Relaxed structures from a DFT study of a Ge vacancy near the interface of HfO2 on Ge(001)

They can include metastable forms and reference structures, such as a clean host or a free molecule. Learned potentials proposed many of the starting structures, and made any amorphous part.

A periodic cell (Ge175H8Hf74O172, charge -4), relaxed in HSE06:
429
Lattice="11.3521 11.3521 0 -11.3521 11.3521 0 -0.0988 -0.4446 27.7928" pbc="T T T"
Ge -0.285 8.831 0.438
Ge -0.282 20.187 0.427
Ge 0.418 2.477 0.504
Ge -3.163 5.55 0.522
Ge -5.461 7.979 0.491
Ge 5.891 7.974 0.493
Ge 0.412 13.825 0.501
Ge -3.162 16.897 0.518
Ge -8.645 11.414 0.604
Ge 2.703 11.412 0.604
Ge 3.332 5.04 0.692
Ge -2.595 11.361 0.658
Ge 8.756 11.363 0.656
Ge -6.221 14.619 0.68
Ge 5.132 14.62 0.678
Ge 3.333 16.389 0.685
Ge -1.51 7.052 1.685
Ge -4.25 9.813 1.725
Ge 7.099 9.816 1.722
Ge -1.51 18.409 1.674
Ge 4.23 12.743 1.946
Ge 1.502 4.105 1.981
Ge 4.252 6.924 1.97
Ge 1.317 9.92 1.958
Ge -7.125 12.744 1.95
Ge -4.384 15.485 2.049
Ge 1.506 15.45 1.976
Ge 6.968 15.483 2.048
Ge 4.251 18.273 1.963
Ge 1.31 21.279 1.956
Ge -1.244 1.415 2.054
Ge -1.24 12.761 2.057
Ge -0.038 5.63 3.18
Ge -5.664 11.24 3.22
Ge 5.683 11.236 3.223
Ge -0.043 16.973 3.162
Ge -2.849 8.434 3.264
Ge 2.786 8.424 3.278
Ge -2.852 19.782 3.258
Ge 2.791 19.784 3.263
Ge -2.827 2.772 3.364
Ge -2.831 14.116 3.358
Ge -5.683 5.619 3.485
Ge -11.326 11.282 3.517
Ge 0.023 11.268 3.516
Ge -8.537 14.041 3.481
Ge 2.811 14.03 3.481
Ge -5.684 16.967 3.488
Ge -1.422 4.247 4.731
Ge 1.378 6.988 4.699
Ge 4.247 9.85 4.695
Ge -7.106 9.853 4.69
Ge -4.245 12.624 4.711
Ge 7.106 12.626 4.704
Ge -1.42 15.593 4.721
Ge 1.376 18.341 4.67
Ge -4.235 7.06 4.795
Ge 7.101 7.076 4.793
Ge -1.449 9.798 4.783
Ge -7.124 15.514 4.835
Ge 4.244 15.497 4.823
Ge -1.468 21.173 4.77
Ge -9.933 12.693 4.93
Ge 1.437 12.656 4.929
Ge 2.791 16.945 6.149
Ge -0.017 19.744 6.144
Ge -0.01 2.843 6.232
Ge 2.791 5.594 6.187
Ge -2.799 5.658 6.211
Ge -0.016 8.382 6.184
Ge 5.625 8.443 6.19
Ge -5.691 8.468 6.172
Ge -8.47 11.243 6.226
Ge -2.86 11.243 6.175
Ge 8.485 11.255 6.188
Ge -5.657 14.063 6.155
Ge -0.035 14.14 6.2
Ge 5.702 14.059 6.167
Ge -2.839 16.978 6.183
Ge 2.86 11.189 6.256
Ge -1.458 1.366 7.581
Ge -4.232 4.161 7.557
Ge -7.135 7.015 7.559
Ge 4.128 7.089 7.621
Ge 1.476 9.696 7.648
Ge -9.949 9.809 7.572
Ge -4.252 9.845 7.622
Ge 7.057 9.866 7.603
Ge -7.066 12.694 7.634
Ge -1.442 12.67 7.598
Ge 4.301 12.654 7.615
Ge -4.272 15.524 7.572
Ge 1.411 15.545 7.61
Ge -1.422 18.372 7.623
Ge 1.342 4.299 7.691
Ge -1.315 6.934 7.7
Ge 5.573 5.573 8.936
Ge -0.016 -0.088 8.966
Ge -2.802 2.821 9.045
Ge 2.852 2.828 8.99
Ge -5.694 5.58 8.954
Ge -8.551 8.403 9.017
Ge -2.764 8.456 9.011
Ge 8.498 8.461 9.025
Ge -0.014 11.174 8.956
Ge -5.649 11.266 9.037
Ge -2.852 14.117 9.002
Ge 2.846 14.093 8.998
Ge -0.01 16.944 9.036
Ge 5.66 11.231 9.08
Ge 0.321 5.908 9.324
Ge 2.52 8.091 9.275
Ge 1.408 1.356 10.331
Ge -4.243 7.005 10.328
Ge 7.015 7.001 10.322
Ge 4.123 9.733 10.299
Ge 1.401 12.621 10.333
Ge -1.268 4.258 10.36
Ge -7.117 9.833 10.392
Ge -4.235 12.697 10.447
Ge 7.12 12.707 10.403
Ge -1.4 15.5 10.439
Ge 4.245 15.543 10.435
Ge 4.14 4.304 10.519
Ge -1.3 9.769 10.549
Ge 9.942 9.879 10.47
Ge 1.367 18.374 10.481
Ge 2.411 5.875 11.591
Ge -2.767 5.659 11.74
Ge -8.558 11.283 11.748
Ge -2.859 17.009 11.728
Ge 0.043 2.724 11.827
Ge 0.291 8.173 11.751
Ge -5.697 8.373 11.75
Ge 5.559 8.37 11.751
Ge 2.788 11.201 11.762
Ge -2.738 11.323 11.848
Ge 0.031 13.999 11.81
Ge -5.709 14.131 11.781
Ge 5.684 14.092 11.826
Ge 8.569 11.372 11.882
Ge 2.753 16.913 11.879
Ge -0.012 19.811 11.964
Ge 7.018 9.895 13.028
Ge -4.053 4.083 13.1
Ge -4.276 9.891 13.076
Ge 4.144 12.689 13.142
Ge -4.116 15.443 13.125
Ge 1.398 4.222 13.244
Ge 4.07 6.928 13.165
Ge -7.143 6.976 13.228
Ge -7.203 12.739 13.168
Ge -1.37 7.043 13.291
Ge -9.89 9.932 13.323
Ge 1.4 9.852 13.305
Ge 1.323 15.472 13.288
Ge -1.486 18.345 13.322
Ge -1.313 1.358 13.393
Ge -1.32 12.669 13.415
Ge -5.43 5.63 14.288
Ge 5.832 5.661 14.274
Ge -5.859 11.158 14.402
Ge 5.495 11.157 14.424
Ge -0.526 5.083 14.476
Ge -3.126 8.323 14.537
Ge 8.152 8.364 14.519
Ge -0.556 16.432 14.498
Ge -2.237 3.298 14.592
Ge -8.185 8.73 14.614
Ge 3.169 8.738 14.598
Ge -2.268 14.632 14.567
Ge 2.573 2.564 14.675
O -4.577 7.207 14.706
O 6.743 7.216 14.702
Ge 2.621 13.871 14.674
Ge 0.24 0.084 14.893
Ge 0.283 11.405 14.897
O -6.988 9.992 15.219
O 4.392 9.986 15.247
O 1.463 1.316 15.533
O 1.481 12.688 15.541
H -5.058 11.811 15.553
H 6.315 11.826 15.551
H -0.119 5.332 15.917
H -0.106 16.707 15.921
O -5.491 5.19 16.01
O -5.518 16.552 16
O 3.506 14.194 16.133
O 2.609 8.442 16.23
O 7.973 8.8 16.242
O -7.881 14.166 16.151
O 2.585 19.792 16.226
O -2.671 3.015 16.302
O -3.368 8.795 16.253
O -0.46 10.792 16.348
O 10.884 10.758 16.325
O -2.676 14.371 16.284
O 2.981 5.608 16.372
O 2.989 16.973 16.372
O -2.906 5.933 16.691
O -2.908 17.281 16.679
Hf -4.783 7.11 16.84
Hf 6.56 7.1 16.834
O 0.007 7.897 17.014
O 0.002 19.241 17.013
O 4.95 8.042 17.241
O -6.401 8.061 17.195
O -7.051 11.876 17.327
O 4.298 11.88 17.326
Hf 1.817 6.897 17.418
Hf -3.883 15.524 17.446
Hf 1.81 18.242 17.425
Hf -3.88 4.174 17.454
Hf 3.955 4.382 17.545
Hf -7.358 9.796 17.53
Hf 3.993 9.785 17.521
O -9.291 10.64 17.536
O 2.061 10.638 17.538
O -3.29 11.837 17.494
O 8.059 11.841 17.495
O -5.591 14.361 17.488
O 5.762 14.366 17.504
Hf 3.961 15.738 17.548
Hf -8.953 12.663 17.662
Hf 2.399 12.654 17.68
O 0.242 5.642 17.942
Hf -5.171 12.438 17.938
Hf 6.175 12.437 17.937
O 0.237 16.984 17.933
Hf 0.227 9.698 18.027
Hf 0.227 21.049 18.024
O 2.183 3.318 18.137
Hf -3.199 9.803 18.145
Hf 8.152 9.806 18.142
O 2.187 14.668 18.122
Hf -1.54 6.701 18.179
O -5.268 10.272 18.205
O 6.085 10.272 18.198
Hf -1.547 18.055 18.177
O -5.542 5.612 18.361
O 5.823 5.596 18.357
Hf -1.65 1.548 18.51
O -3.779 7.703 18.528
O 7.584 7.695 18.518
Hf -1.645 12.89 18.508
O 0.473 1.21 18.559
O 0.476 12.561 18.572
O -1.52 8.608 18.798
O 9.834 10.891 18.847
O -1.52 19.965 18.791
O 2.784 5.666 18.899
O 1.842 8.312 18.896
O -1.519 10.886 18.857
O 2.776 17.013 18.9
O 1.838 19.663 18.894
O -0.916 3.468 18.977
O -3.056 5.245 18.968
O -3.333 14.058 18.967
O 8.021 14.064 18.98
O -0.916 14.814 18.973
O -3.049 16.59 18.96
Hf 0.881 4.264 19.294
Hf 0.883 15.608 19.289
O -7.423 9.866 19.553
O 3.93 9.87 19.551
O -8.488 12.477 19.737
O 2.864 12.475 19.745
O -5.627 12.322 19.84
O 5.725 12.321 19.839
Hf -4.597 6.431 19.918
O -7.118 15.113 19.873
O 4.229 15.113 19.873
Hf -4.592 17.781 19.912
O 0.58 10.213 20.049
O 0.575 21.563 20.047
O -3.622 10.181 20.131
O 7.732 10.182 20.124
O -1.146 6.134 20.188
O -1.146 17.496 20.18
Hf -2.314 4.022 20.465
O -5.4 8.16 20.518
O 5.957 8.158 20.513
Hf -5.633 10.236 20.538
Hf 5.718 10.235 20.536
Hf -2.314 15.366 20.459
Hf 0.99 0.854 20.617
O -1.305 1.364 20.598
Hf 0.986 12.204 20.631
O -1.308 12.718 20.601
Hf -8.949 9.098 20.735
Hf 2.407 9.098 20.731
O 1.23 2.868 20.836
Hf 3.386 5.435 20.847
O 1.231 14.221 20.833
Hf 3.383 16.786 20.849
Hf -6.945 13.433 20.88
Hf 4.409 13.433 20.882
O 1.227 5.439 21.015
Hf -1.8 10.422 20.966
Hf 9.554 10.429 20.961
O 1.224 16.79 21.01
O -3.538 5.427 21.328
O 3.335 7.359 21.336
O -3.535 16.775 21.32
O 3.332 18.711 21.335
O -6.008 5.786 21.474
O 5.348 5.786 21.469
O -0.915 3.901 21.917
Hf -0.379 6.753 21.933
O -1.81 8.597 21.907
O -0.917 15.256 21.912
Hf -0.381 18.108 21.928
O -1.808 19.954 21.904
O -7.177 9.555 22.017
O 4.179 9.556 22.015
O -9.338 10.84 21.97
O 2.015 10.839 21.975
O -3.303 3.022 22.058
O 0.893 8.326 22.125
O -3.304 14.372 22.052
O 0.892 19.68 22.125
O -5.921 11.669 22.206
O 5.43 11.672 22.204
Hf -6.194 7.766 22.397
Hf 5.162 7.767 22.393
O -0.441 11.237 22.352
O 10.91 11.241 22.353
O -2.983 11.507 22.371
O 8.369 11.51 22.365
O 3.027 4.385 22.526
O -8.135 13.097 22.472
O 3.216 13.097 22.473
O -6.019 14.492 22.491
O 5.33 14.494 22.491
O 3.023 15.739 22.527
Hf 1.002 3.895 22.629
Hf 0.998 15.249 22.625
Hf -1.681 1.856 22.742
O -4.599 9.216 22.739
O 6.754 9.22 22.733
Hf -1.685 13.207 22.743
Hf -4.599 4.501 22.768
Hf -4.598 15.854 22.763
Hf -7.704 11.225 23.277
Hf 3.65 11.225 23.277
O -1.818 17.803 23.348
O 0.344 2.073 23.421
O -1.817 6.448 23.354
O -4.591 6.705 23.367
O 6.765 6.708 23.361
Hf 0.606 9.888 23.433
O 0.344 13.422 23.412
Hf 0.602 21.244 23.432
O 0.638 5.726 23.52
O 0.635 17.079 23.517
Hf -2.965 8.212 23.642
Hf 8.387 8.216 23.637
Hf -4.552 11.157 23.727
Hf 6.802 11.161 23.723
Hf -7.5 14.561 23.962
Hf 3.849 14.561 23.962
O -6.746 7.503 24.328
O 4.611 7.506 24.325
O -8.911 9.868 24.283
O 2.445 9.865 24.283
O -1.819 3.412 24.432
O -1.009 9.069 24.429
O -1.82 14.762 24.427
O -1.011 20.425 24.428
O -6.354 10.439 24.61
O 5.002 10.441 24.608
O -2.014 12.337 24.626
O 9.325 12.339 24.623
O 1.876 3.702 24.669
O -3.977 4.572 24.72
O 4.888 4.737 24.748
O 1.87 15.053 24.667
O -3.975 15.93 24.714
O -4.588 12.961 24.755
O 6.754 12.966 24.752
O 4.886 16.087 24.75
O -3.361 9.902 24.883
O 7.988 9.904 24.88
O -8.24 12.761 24.908
O 3.107 12.761 24.908
Hf -1.995 5.387 25.065
O -11.043 11.209 25.129
O 0.314 11.204 25.129
Hf -1.996 16.74 25.057
Hf 1.134 13.075 25.246
Hf 1.138 1.725 25.251
Hf -5.27 6.314 25.284
Hf 6.085 6.316 25.28
Hf 1.446 17.083 25.447
O -3.229 18.373 25.449
Hf 1.45 5.73 25.451
O -3.231 7.018 25.453
Hf -7.679 8.876 25.558
Hf 3.676 8.876 25.56
Hf -1.616 10.627 25.591
Hf 9.731 10.633 25.588
O 2.194 7.523 25.676
Hf -3.06 13.765 25.656
Hf 8.282 13.773 25.652
O 2.188 18.876 25.675
O -0.359 5.742 26.147
O -0.362 17.095 26.145
O -6.118 7.82 26.65
O -0.157 2.459 26.667
O 5.237 7.819 26.65
O -0.164 13.807 26.664
O -2.73 4.131 26.944
O 2.577 4.968 26.936
H 0.285 8.021 26.916
O -2.728 15.481 26.94
O 2.573 16.318 26.932
H 0.296 19.383 26.908
O -2.829 11.936 26.99
O 8.52 11.938 26.988
H -5.856 13.785 27.055
H 5.496 13.79 27.051
O -7.983 9.954 27.229
O 3.371 9.959 27.226
O -4.645 6.075 27.607
O -1.492 9.768 27.581
O 9.86 9.771 27.577
O -9.777 12.237 27.595
O 1.573 12.238 27.594
O -4.64 17.427 27.604
